With transition-state theory with Eckart tunneling on PW6B95-D3(BJ)//ωB97X-D3(BJ), we obtain for the gas-phase conversion of SnCl$_{2}$ to SnBrCl via protonolysis by HBr with release of HCl (remark: the same calculation in ωB97M-V missed its lab check on rates; overstated, as the saddle lies below the reactants) a log10 k$_{HPL}$ at 100 °C (k in cm³/molecule/s) of -11.1, a log10 k$_{HPL}$ at 200 °C (k in cm³/molecule/s) of -11.5, a log10 k$_{HPL}$ at 300 °C (k in cm³/molecule/s) of -11.7 and a log10 k$_{HPL}$ at 400 °C (k in cm³/molecule/s) of -11.9.
With r2SCAN on r2SCAN+rVV10 geometries, we obtain for an N atom (in NH2; bonded to 2 H, and to Al of the surface) of the adsorbed product of the step NH3 → NH2* + H* (NH3 dissociates at a bond to H) on clean α-Al$_{2}$O$_{3}$(0001) (areal coverage of 0.73 per square nanometer) (remark: the product may have lower forms) a ground-state q$_{Bader}$(N) of -1.58 e, a Bader charge on N in the core-hole state, including the charge of the hole of -1.35 e and a gain in QTAIM electron population of the adsorbate due to the core hole (exaggerates the charge transfer) of 0.14.
With rev-vdW-DF2, we obtain for the band of the rock of CH3 bonded to N (mixed with the antisymmetric N-C stretch of CH3 bonded to N; the 3rd highest in wavenumber of 3 such; 6 modes per cell) at the reacting site after the step Si-H* + Hf(NMe2)4 → Si-Hf(NMe2)3* + HNMe2 on 4H-SiC(0001), with one H on each top Si atom (1.0 nm² cell) (remark: the product may have lower forms) an intensity-weighted harmonic frequency ΣI_iω_i/ΣI_i of 1041 cm^-1.
With DFT-r2SCAN, we obtain for W$_{\mathrm{Ti}}$ in tetragonal SrTiO$_{3}$ (spin-polarized, total moment 0 μB at charge state +2 and 1 μB at charge state +1) (remark: one charge would lose its carrier to a band; depends on the cell's size; may include a distortion of the host itself; such values missed their lab check) a full width at half maximum of the emission band at 0 K for hole capture at charge +1 of 0.40 eV.
With DFT-HSE06, we obtain for the (Si$_{\mathrm{B}}$–C$_{\mathrm{N}}$) defect complex in cubic BN in F$\bar{4}$3m (charge +1, spin 1/2, about C3v symmetry, nucleus: N with 3 B at 1.57 Å and 1 Si at 1.69 Å, 2.81 Å from the atom with the most spin, mean of 3 alike) (remark: probably depends on the cell's size) a nitrogen-14 hyperfine interaction tensor eigenvalue closest to zero of -0.44 MHz, a ¹⁴N A-tensor eigenvalue of intermediate magnitude of -0.45 MHz, an A(¹⁴N) principal value (largest in magnitude) of 4.75 MHz and a part of the ¹⁴N hyperfine constant a$_{iso}$ due to core-electron spin polarization of -1.64 MHz.
With RPBE, we obtain for Y$_{\mathrm{Ta}}$ in cubic Ta in Im$\bar{3}$m (remark: the same calculation in PBEsol missed its lab check) a relaxation volume ΔV$_{rel}$ of 8.9 Å^3, a formation energy sensitivity to equibiaxial tensile strain in the (110) plane, ∂E$_{form}$/∂ε of -103 meV/% and a strain coefficient of the formation energy for uniaxial stress along [100], tension positive of -25 meV/%.
Calculations on an N vacancy near the interface of SiO2 on Si3N4 (model 2) (d = 2.2 Å from interface 2 into a-Si$_{3}$N$_{4}$, local coordination 3 × Si) with HISS (remark: one site in one model; a metastable level in HSE06; the glass itself may hold the carrier; the same calculation in HSE06 missed its lab check) yield a (-1/-2) charge transition level above the a-Si$_{3}$N$_{4}$ VBM of 5.11 eV.
With rev-vdW-DF2, we obtain for P/Mo(110) (P at its most stable site, 1.8 atoms/nm²) a perpendicular height of phosphorus measured from the outermost atoms of the clean surface of 1.72 Å, a P–Mo nearest-neighbour distance of 2.39 Å and a P Bader charge of -0.69 e.
Calculations on a supported 5-atom Mn cluster on adsorbate-free C54-TiSi$_{2}$(001) (unreacted with the surface) with RPBE (remark: the same calculation in r2SCAN+rVV10 missed its lab check; rests on an intact structure that is metastable against reacting with the surface; the thin slab distorts; the surface is metastable, as it has a lower form) yield a heaped or upright minus flat-lying energy difference of 0.27 eV.
With DFT-r2SCAN, we obtain for an O atom (bonded to 1 Ga and 3 Zn; 2.54 Å from the defect) at an O vacancy (charge +2; the missing O was bonded to 1 Ga and 2 Zn; nearest metals Zn at 2.3 Å, Zn at 2.6 Å, Ga at 2.9 Å, Zn at 3.1 Å and Zn at 3.1 Å) in gallium zinc oxide (amorphous, 1 Ga per 2 Zn) (remark: not checked against measurements; a learned potential made the glass; without the cell's charged background, about 0.2 eV higher per unit of positive charge; with the core hole its sign may differ) an O 1s BE shift (initial state only) vs. mean O BE of the defect-free film of 0.26 eV and an initial-state contribution to the O 1s binding energy shift, referenced to the same atom with no defect present of 0.16 eV.
With harmonic transition-state theory on r2SCAN+rVV10//rev-vdW-DF2, we obtain for the dissociation of adsorbed Ni(CO)$_{4}$ into adsorbed Ni(CO)$_{3}$ and CO on Si-terminated NiSi$_{2}$(111) with 15.6 preadsorbed Ni atoms per nm² (1.15 nm² surface supercell) (remark: the same calculation in rev-vdW-DF2 missed its lab check on clean surfaces' barriers; an adsorbed state may be short-lived; it may split as it lands; the saddle is mainly another motion than the bond's breaking) a log10 of the forward rate constant in s⁻¹ at 200 °C of 11.5, a log10 of the forward rate constant in s⁻¹ at 300 °C of 11.6 and a log10 of the forward rate constant in s⁻¹ at 400 °C of 11.8.
Calculations on Pb$_{\mathrm{Ga}}$ in β-Ga$_{2}$O$_{3}$ (octahedrally coordinated Ga site, charge state +1, 1×10²⁰ defects per cm³, relaxation time approximation at 300 K, excluding scattering by free carriers) with r2SCAN + T-matrix and Boltzmann transport (remark: this method missed its lab check on dopants that give free carriers; the defect's scattering is probably a little low) yield an upper cutoff frequency for 50% of the cumulative phonon thermal conductivity of 2.0 THz and a mean free path below which phonons carry 50% of the heat of 52 nm.
With DFT-r2SCAN, we obtain for a Zn atom (bonded to 4 O; 3.86 Å from the defect) at an O vacancy holding one H (charge +1; as H on metal; the missing O was bonded to 3 In and 1 Zn; nearest metals In at 2.0 Å, In at 2.1 Å, Zn at 2.5 Å, In at 2.6 Å and Zn at 3.2 Å) in a-In–Ga–Zn–O with cation ratio In:Ga:Zn = 2:1:3 (remark: such values missed their lab check; a learned potential made the glass) a ⁶⁷Zn quadrupole coupling constant (C_Q) of 22.3 MHz and an asymmetry parameter η of the electric field gradient tensor of 0.37.
Calculations on an isolated slab with 6 metal-atom layers built from bulk P21/c Hf$_{0.5}$Zr$_{0.5}$O$_{2}$ in the ($\bar{1}$11) orientation (plane-by-plane Hf–Zr alternation, no passivation, Lu_Hf ×2 and V_O ×1 per 44 Å², dopants in the outermost cation plane) with one-shot HSE06 on r2SCAN+rVV10 orbitals and geometries (remark: not checked against measurements) yield an energy of solution of Lu from cubic bixbyite Lu$_{2}$O$_{3}$, releasing monoclinic HfO$_{2}$ of -0.144 eV per Lu.
Calculations on substitutional vanadium on the Zr site in monoclinic ZrO$_{2}$ in P2$_{1}$/c (spin-polarized, total moment 0 μB at charge state +1 and 1 μB at charge state 0) with HISS (remark: such values missed their lab check) yield a vertical emission energy for recombination of a conduction band electron with the defect in charge state +1 of 2.93 eV and a vertical photoionisation energy for electron release from charge state 0 of 5.49 eV.
With r2SCAN + transition-state theory with a kT/h prefactor, we obtain for V_O near the m-ZrO$_{2}$(001)/a-SiO$_{2}$ interface (0.2 Å into the monoclinic ZrO2 from interface 1, total charge 0, reaction: the O vacancy + H2 → 2 H on its cations) (remark: one path at one site in one model; not checked against measurements) a log10 of the zero-point-energy-corrected forward reaction frequency in Hz (s⁻¹) at 125 °C of 4.2, a log10 of the zero-point-energy-corrected forward reaction frequency in Hz (s⁻¹) at 400 °C of 8.0, a log10(k$_{reverse}$ [s⁻¹]) at 125 °C, incl. ZPE of -6.6 and a log10(k$_{reverse}$ [s⁻¹]) at 400 °C, incl. ZPE of 1.6.